Computed values

crystal	space group	system	theory	remark	result	lab value
VTaS₅	I4mm, No. 107	-	PBE	-	volume 31.9 Å³/atom	-
Ga₂TeSe	R3m, No. 160	P = 3 GPa	MACE-MPA-0+D3(BJ) (machine-learned potential)	-	volume 25.0 Å³/atom	-
Sc4InAlN6	C2/m	+1% uniaxial strain along [001]	PET-OMat-S (machine-learned potential)	-	volume 11.3 Å³/atom	-
wurtzite SiGe	-	-0.75% axial strain in the [11̄00] direction	HSE06	-	computed band gap 0.89 eV	Si0.5Ge0.5 (alloy, amorphous): optical gap 1.45 eV (film, hydrogenated a-Si,Ge:H, about 50 at.% Ge, glow discharge, Tauc plot)
Ti₂ZrPb₃O₉	Cmmm, No. 65	P = 4 GPa	PBEsol	-	electron effective mass 0.67 m_e	-
21R-SiC	-	+1.6% (101̄0) biaxial strain	GFN1-xTB (tight binding)	-	hole mass (harmonic mean over directions) 0.987 m_e	unstrained SiC (alpha, wurtzite, P63mc): hole mass 1 m_e (300 K)
Ta₂Zn₂O₇	Fd3̄m, No. 227	-	RPBE	doubtful: it includes the strain energy of another functional's geometry	formation energy -2.13 eV/atom	-
TlGeI₃	R3m, No. 160	-	LDA	-	formation energy -0.67 eV/atom	-